DFT results

[r²SCAN] alpha-quartz SiO2, aluminum–carbon complex (AlSi–CSi), C1-symmetric defect with net charge -1: smallest bond length r(C–O) at the defect centre = 1.323 angstrom, net integrated spin magnetization = 0 Bohr magnetons